{"formula": "TiW3", "sg": "Fm-3m, #225", "case": "neutral Ti-on-W antisite (next to 8 W), 32-atom cell, W-rich", "xc": "r2SCAN+SOC", "defect formation enthalpy ΔHf [eV]": 0.83}
{"formula": "AgSi2As3", "sg": "Cc, #9", "xc": "PET-MAD-S 1.6 (machine-learned potential)", "Debye temperature ΘD from the average sound velocity [K]": 294.2}
{"formula": "Ba2TlNbO6", "sg": "R-3, #148", "case": "neutral Tl-on-Ba antisite, 30-atom cell, from the pure elements", "xc": "MACE-MPA-0 (machine-learned potential)", "defect formation enthalpy ΔHf [eV]": 5.02}
{"formula": "HfPt8", "sg": "C2/m, #12", "xc": "DFT-PBEsol", "a [angstrom]": 9.254, "unit-cell parameter b [angstrom]": 8.387, "length of lattice vector c [angstrom]": 3.943, "crystal density [g/cm³]": 20.85, "mean nearest-neighbour distance [angstrom]": 2.773, "average distance d_avg from Hf to the 12 nearest atoms [angstrom]": 2.778}
{"formula": "Cu2SbTe3", "sg": "Cc, #9", "xc": "DFT-PBEsol", "D(E) averaged from about 0.4 eV below to about 0.4 eV above EF [states/eV per atom]": 0.457}
{"formula": "Fr2RbNbTe4", "sg": "I-42m, #121", "case": "(100)-oriented surface, 13.8 Å film", "xc": "DFT-r2SCAN", "remark": "doubtful: the cells may differ in a second way, such as a distortion that only some of them made, so their differences needn't come from the stated change", "surface energy γ [J/m2]": 0.14}
{"formula": "RbBr2Cl", "sg": "P-1, #2", "case": "F substitutional on Cl, 1 in 6", "xc": "DFT-r2SCAN", "calculated widest band gap in the vicinity of the Fermi level [eV]": 2.483, "calculated ε(lowest unoccupied) − ε(highest occupied) [eV]": 2.483}
{"formula": "Ti3Ni4Si4", "sg": "C2/m, #12", "case": "neutral missing Ti atom (13-fold site), 33-atom cell, from the pure elements", "xc": "DFT-r2SCAN", "defect formation enthalpy ΔHf [eV]": 3.70}